Computed values

## La4Y4Sc (I4/mmm)
PBEsol results
remark: without LO-TO splitting
highest zone-center phonon: 151 cm⁻¹

## RbScO2 (I-42d)
PBEsol results
remark: without LO-TO splitting
highest zone-center phonon: 728 cm⁻¹

## Ta4RhCo (P4/mcc)
PET-OMat-S (machine-learned potential) results
remark: without LO-TO splitting
highest zone-center phonon: 322 cm⁻¹

## Rh3NiB2 (C2/m)
PET-OMat-S (machine-learned potential) results
remark: without LO-TO splitting
highest zone-center phonon: 595 cm⁻¹

## InGa4As5 (I-4m2)
PBEsol results
remark: without LO-TO splitting
highest zone-center phonon: 268 cm⁻¹

## Fe3Pt2Pd (P2/m)
EAM (force field) results
remark: without LO-TO splitting
highest zone-center phonon: 253 cm⁻¹

## Co3NiCu2 (P-6m2)
PET-OMat-S (machine-learned potential) results
remark: without LO-TO splitting
highest zone-center phonon: 280 cm⁻¹

## TaPt2Ni (Pmmn)
PET-OMat-S (machine-learned potential) results
remark: without LO-TO splitting
highest zone-center phonon: 208 cm⁻¹

## PdSnSe2 (R-3m)
PBEsol results
remark: without LO-TO splitting
highest zone-center phonon: 149 cm⁻¹

## MgTi2C (P6_3/mmc)
PBEsol results
remark: without LO-TO splitting
highest zone-center phonon: 654 cm⁻¹

## Zr2WSi2 (P4/mbm)
PET-OMat-S (machine-learned potential) results
remark: without LO-TO splitting
highest zone-center phonon: 435 cm⁻¹

## Pb2CdSe2Te (P-3m1)
PBEsol results
remark: without LO-TO splitting
highest zone-center phonon: 146 cm⁻¹